Calculations on CsBaCl3 [P4/mbm] with DFT-r2SCAN yield an energy of formation of -2.6 eV per atom.
With PET-OMAD-S (machine-learned potential), we obtain for monoclinic SnCuScS3 [P2_1/m, #11] a bulk modulus of 49 GPa.
With DSH, we obtain for orthorhombic PdK2Te2 [Immm, #71] a calculated band gap of 1.2 eV.
Calculations on tetragonal Mo2TaNb2 [I4/mmm, #139] with DFT-r2SCAN yield a resistivity times mean free path, ρλ (along c) of 7.453 10⁻¹⁶ Ω m².
Experiment gives WO3 (P21/c) a band gap of 2.7 eV (n-type). With M08-SO, we obtain for orthorhombic tungstia [Pbcn, #60] (under 6 GPa pressure) a calculated band gap of 6.0 eV.
With DFT (LDA), we obtain for orthorhombic Ta2Hf2CN2 [Imm2, #44] a calculated band gap of 0.0 eV.
With HISS, we obtain for orthorhombic ZnHg4S4Te [Imm2, #44] a calculated band gap of 0.6 eV.
With HSEsol, we obtain for orthorhombic GaRu3NbTi [Amm2, #38] (uniaxial strain ∥ [001]: +3%) a calculated band gap of 0.0 eV.
With DFT-r2SCAN, we obtain for tetragonal AcKPH [P4/nmm, #129] a volume of 23 Å³ per atom.
Calculations on orthorhombic Sn5Si2C [Cmm2, #35] with MS-B86bl yield a volume of 26 Å³ per atom.
With DFT-PBEsol, we obtain for InGa3S2Te4 [P1] a mean electron mass of 0.22 electron masses.
With DFT-r2SCAN, we obtain for monoclinic stannic selenide [P2_1, #4] a lowest optical phonon at the zone centre (negative if imaginary) of 26.15 cm⁻¹.
Calculations on trigonal Ba3P2O2Se6 [P-3m1, #164] (-1.5% equibiaxial strain in (0001)) with DFT-r2SCAN (remark: without LO-TO splitting) yield a top optical phonon of 1078 cm⁻¹.
Calculations on tetragonal AgNaC2 [P4/mmm, #123] with PBE0 yield a calculated band gap of 2.8 eV.
Calculations on rhombohedral ordered Zn0.8Hg0.2S [R3m, #160] with mTASK yield a calculated smallest direct gap of 2.267 eV.
Calculations on tetragonal Al2In2PAs3 [P-4m2, #115] with PET-MAD-S 1.6+D3(BJ) (machine-learned potential) (remark: without LO-TO splitting) yield a top optical phonon of 382 cm⁻¹.
With DFT-PBEsol, we obtain for monoclinic NbScS4 [P2/c, #13] an energy of formation of -1.2 eV per atom.
Calculations on tetragonal Zn3AuBa [I4mm, #107] with PET-MAD-S 1.6 (machine-learned potential) yield a lowest optical phonon at the zone centre (negative if imaginary) of 58.99 cm⁻¹.
With r2SCAN+D3(BJ), we obtain for rhombohedral Li4Ge4As3P [R3m, #160] a calculated band gap of 0.2 eV.
Calculations on Bi2S2Se [R-3m] with rev-vdW-DF2 (remark: without LO-TO splitting) yield a top optical phonon of 245 cm⁻¹.
With DFT (LDA), we obtain for D019 InNi3 (uniaxial strain ∥ [1-100]: -1.6%) a net moment of 0.1 μB per atom.
Calculations on NbMoSeTe3 [P3m1] (+3% biaxial strain in the (0001) plane, other dimensions held) with r2SCAN+rVV10 yield a mean distance to the nearest neighbour of 2.723 Å, a shortest distance from Nb to its first shell of neighbours of 2.629 Å and a longest distance from Nb to its first shell of neighbours of 2.833 Å.
With DFT-HSE06, we obtain for monoclinic Cd2Pb4Se5S [C2/m, #12] (remark: doubtful: it includes the strain energy of another functional's geometry) an energy of mixing from Pb2CdS3 and Pb2CdSe3 in the Immm structure of 1.025 meV/atom.
With DFT-HSE06, we obtain for VGe2 [P6222] a volume of 14 Å³ per atom.
Calculations on NaHg2AlS4 [I-42m] with OFR2 yield a mean electron mass of 0.16 electron masses.
Calculations on CsMgBiBr6 [P312] with DFT-r2SCAN yield a density of 3.831 g/cm³, a mean distance to the nearest neighbour of 2.819 Å, a lattice constant a of 7.188 Å, a lattice constant c of 8.191 Å and a mean distance from the Mg site to its 6 nearest neighbours of 2.694 Å.
Calculations on Sr2CaAu [Amm2] with DFT-r2SCAN yield a density of 4.271 g/cm³, a mean distance to the nearest neighbour of 3.155 Å, a lattice constant a of 4.148 Å, a lattice constant b of 4.775 Å, a lattice constant c of 16.19 Å and a mean distance from the Ca site to its 2 nearest neighbours of 3.078 Å.
Calculations on Ga2B6N5P3 [P3m1] with HLE17 yield a mean electron mass of 0.45 electron masses.
Calculations on YVS4 [I41/a] with HLE17 yield a mean electron mass of 1.64 electron masses.
With vdW-DF2, we obtain for rhombohedral CuYSTe [R-3m, #166] a lowest optical phonon at the zone centre (negative if imaginary) of 12.89 cm⁻¹.
With DFT-PBEsol, we obtain for orthorhombic Ga4S4TeSe [Imm2, #44] a mean electronic relative permittivity of 6.168, a mean lattice thermal conductivity at 300 K of 2.720 W/(m K), a mean lattice thermal conductivity at 300 K with a single isotope of each element of 2.751 W/(m K) and a long-wavelength refractive index (mean over directions) of 2.483.
Calculations on monoclinic Al2MgBa2As4 [C2/m, #12] with PET-OMAD-S (machine-learned potential) yield a bulk modulus of 45 GPa.